We ran r2SCAN on CoRuRh₄ (Pmmm) and found that its computed band gap is 0.00 eV.